Simulation summary

Calculations on Ca on Al's site next to interstitial H in wurtzite AlN [P63mc] (net spin 1 μB at charge -1 and 0 μB at charge -2) with DD-r2SCAN (remark: one charge is never the lowest (negative U); the pair isn't bound at some charges; from an extrapolated curve; such barriers missed their lab check, and real ones can be far lower) yield a classical hole capture barrier at charge -2 from the configuration coordinate diagram of 1.62 eV.

With HSE06, we obtain for the Zr_{Ga}–v_{O} center in β-Ga₂O₃ [C2/m] (on the Ga site with 6 O neighbours at a mean 2.00 Å and the O site with 4 Ga neighbours at a mean 2.01 Å, net spin 1 μB at charge +2 and 0 μB at charge +1, in a metastable form at charge +2 and +1) (remark: one charge is never the lowest (negative U); the pair isn't bound at some charges; such barriers missed their lab check, and real ones can be far lower) a classical e⁻ capture barrier (CCD curve crossing, q_initial = +2) of 0.12 eV and an electron capture barrier from Marcus theory (initial charge state +2) of 0.09 eV.

With HISS, we obtain for the Ge_{Si}–Hᵢ center in 4H-SiC (on the quasi-cubic site of Si, net spin 1 μB at charge 0 and 0 μB at charge -1) (remark: one charge is never the lowest (negative U); the pair isn't bound at some charges; from an extrapolated curve; such barriers missed their lab check, and real ones can be far lower) a classical hole capture barrier at charge -1 from the configuration coordinate diagram of 0.28 eV.

Calculations on interstitial W in monoclinic HfO2 [P21/c] (net spin 0 μB at charge +6 and 1 μB at charge +5) with DD-r2SCAN (remark: an unsure charge correction; the host also self-traps holes; such barriers missed their lab check, and real ones can be far lower) yield a classical hole capture barrier at charge +5 from the configuration coordinate diagram of 0.03 eV and a Marcus-theory energy barrier to hole capture, initial charge +5 of 0.02 eV.

Calculations on the Y_{Zr}–Hᵢ center in ordered Hf₀.₅Zr₀.₅O₂ [Pc] (net spin 1 μB at charge -1 and 0 μB at charge -2, in a metastable form at charge -1) with HISS (remark: one charge is never the lowest (negative U); the host also self-traps holes; such barriers missed their lab check, and real ones can be far lower) yield a classical hole capture barrier at charge -2 from the configuration coordinate diagram of 0.28 eV and a Marcus-theory energy barrier to hole capture, initial charge -2 of 0.04 eV.